Calculated properties

Compound	System	Theory	Remark	Harmonic free energy of adsorption at 10 Pa and 200 °C [eV]	Harmonic free energy of adsorption at 10 Pa and 300 °C [eV]	Harmonic free energy of adsorption at 10 Pa and 400 °C [eV]
adsorbed CH4 on the Mo–Si-terminated t-MoSi2(110) surface (t = tetragonal)	-	r2SCAN+rVV10//rev-vdW-DF2	the same calculation in rev-vdW-DF2 missed its lab check on binding energies	0.62	0.80	0.98
WF4 adsorbed on Si-terminated tetragonal WSi2(112)	-	optB88-vdW//rev-vdW-DF2	the same calculation in rev-vdW-DF2 missed its lab check on binding energies; some starts fell apart, so it may be short-lived	-1.26	-0.99	-0.73
W(110) with adsorbed SiH2Cl2	-	rev-vdW-DF2	this method missed its lab check on binding energies; some starts fell apart, so it may be short-lived	-1.48	-1.22	-0.97
CH3/TiN(100) with mixed N/Ti termination	-	optB88-vdW//rev-vdW-DF2	the same calculation in rev-vdW-DF2 missed its lab check on binding energies	-0.74	-0.52	-0.30
CH3I adsorbed on RhSi(011) (MnP type, b < a < c setting) with Si termination	-	optB88-vdW//rev-vdW-DF2	the same calculation in rev-vdW-DF2 missed its lab check on binding energies	0.39	0.61	0.82
Mo(321) with adsorbed CH3CHCH2	-	RPBE//rev-vdW-DF2	the same calculation in rev-vdW-DF2 missed its lab check on binding energies	0.40	0.67	0.93
SiClF3 on the Si-terminated C49-TiSi2(021) surface (a < c < b)	-	optB88-vdW//rev-vdW-DF2	the same calculation in rev-vdW-DF2 missed its lab check on binding energies	0.84	1.07	1.29
CH3CH2CH2CH3 adsorbed on Si-terminated ZrSi2(021) (axes c < a < b)	-	rev-vdW-DF2	this method missed its lab check on binding energies	0.75	0.97	1.18
Ir(111) with adsorbed N2H4	-	r2SCAN+rVV10//rev-vdW-DF2	the same calculation in rev-vdW-DF2 missed its lab check on binding energies	-0.68	-0.42	-0.16
CO/Al3Sc(111) with mixed Al/Sc termination	-	r2SCAN+rVV10//rev-vdW-DF2	the same calculation in rev-vdW-DF2 missed its lab check on binding energies; some starts fell apart, so it may be short-lived	-0.04	0.17	0.39
Ru(0001) with adsorbed RuCl4	-	r2SCAN+rVV10//rev-vdW-DF2	the same calculation in rev-vdW-DF2 missed its lab check on binding energies; may be bound too weakly, as this method favours another spin	-5.30	-5.01	-4.73
Ni(111) with adsorbed CH4	-	r2SCAN+rVV10//rev-vdW-DF2	the same calculation in rev-vdW-DF2 missed its lab check on binding energies	0.64	0.79	0.94
AlH2F on Al-terminated Al3Ti(110)	-	r2SCAN+rVV10//rev-vdW-DF2	the same calculation in rev-vdW-DF2 missed its lab check on binding energies	-0.82	-0.56	-0.31
CH3CH(CH3)CH3* on the N-terminated ε-TaN(10-11) surface	-	r2SCAN+rVV10//rev-vdW-DF2	the same calculation in rev-vdW-DF2 missed its lab check on binding energies	0.35	0.58	0.82
cyclo[CH(SiCl3)CHCHCHCH] adsorbed on Sc/Si-terminated ScSi(010) (axes c < a < b)	-	optB88-vdW//rev-vdW-DF2	the same calculation in rev-vdW-DF2 missed its lab check on binding energies; some starts fell apart, so it may be short-lived	-0.70	-0.42	-0.15
Al(dmap)I2 adsorbed on Al-terminated θ-CuAl2(001)	dmap: 1-dimethylamino-2-propoxide	optB88-vdW//rev-vdW-DF2	the same calculation in rev-vdW-DF2 missed its lab check on binding energies; some starts fell apart, so it may be short-lived	-0.81	-0.52	-0.23
adsorbed SiH3N(C(CH3)(NCH(CH3)2))(CH(CH3)2) on cobalt (0001)	-	r2SCAN+rVV10//rev-vdW-DF2	the same calculation in rev-vdW-DF2 missed its lab check on binding energies; some starts fell apart, so it may be short-lived	0.63	0.91	1.18
CH3CH(CH3)NCHCHNC(CH2)CH3 adsorbed on Al/Ni-terminated NiAl(110)	-	r2SCAN+rVV10//rev-vdW-DF2	the same calculation in rev-vdW-DF2 missed its lab check on binding energies	-1.41	-1.06	-0.72
CH3I/CoSi(100) with mixed Co/Si termination	-	r2SCAN+rVV10//rev-vdW-DF2	the same calculation in rev-vdW-DF2 missed its lab check on binding energies; the slab's lower magnetic state isn't used	-0.01	0.22	0.44
CO2 adsorbed on the (010) surface of NiSi with mixed Ni/Si termination (lattice parameters b < a < c)	-	rev-vdW-DF2	this method missed its lab check on binding energies	0.12	0.36	0.59
Rh(111) with adsorbed CH3I	-	optB88-vdW//rev-vdW-DF2	the same calculation in rev-vdW-DF2 missed its lab check on binding energies	-0.05	0.17	0.38
CH2CHCCH/RhAl(110) with mixed Al/Rh termination	-	r2SCAN+rVV10//rev-vdW-DF2	the same calculation in rev-vdW-DF2 missed its lab check on binding energies	-1.24	-0.93	-0.64
SiBrCl3 on Si-terminated Mo5Si3(110)	-	r2SCAN+rVV10//rev-vdW-DF2	the same calculation in rev-vdW-DF2 missed its lab check on binding energies	0.79	1.04	1.28
SiFI3 adsorbed on Si-terminated PtSi(011) (axes b < a < c)	-	rev-vdW-DF2	this method missed its lab check on binding energies; a pose with a barely broken bond is lower; some starts fell apart, so it may be short-lived	0.72	0.99	1.25
PH3/β-Mo2N(001) (mixed Mo/N termination)	-	r2SCAN+rVV10//rev-vdW-DF2	the same calculation in rev-vdW-DF2 missed its lab check on binding energies	-0.24	-0.02	0.20
CH3CH(CH3)NCH2/CoAl(110) with mixed Al/Co termination	-	RPBE//rev-vdW-DF2	the same calculation in rev-vdW-DF2 missed its lab check on binding energies	0.57	0.86	1.15
NH3 on Si-terminated NiSi2(111)	-	rev-vdW-DF2	this method missed its lab check on binding energies	0.36	0.57	0.79
Ir(CH2CHCH2)(CO)3/IrAl(110) with mixed Al/Ir termination	-	r2SCAN+rVV10//rev-vdW-DF2	the same calculation in rev-vdW-DF2 missed its lab check on binding energies; some starts fell apart, so it may be short-lived	-2.47	-2.15	-1.83
HCN/HfSi(210) adsorption system (Si-terminated surface, crystal axes chosen so that b < c < a)	-	RPBE//rev-vdW-DF2	the same calculation in rev-vdW-DF2 missed its lab check on binding energies	0.29	0.55	0.81
NH3/HfN(100) with mixed Hf/N termination	-	r2SCAN+rVV10//rev-vdW-DF2	the same calculation in rev-vdW-DF2 missed its lab check on binding energies; the program warned about an electronic state	-0.08	0.13	0.33
Pt(111) with adsorbed C2H2	-	r2SCAN+rVV10//rev-vdW-DF2	the same calculation in rev-vdW-DF2 missed its lab check on binding energies	-1.79	-1.53	-1.27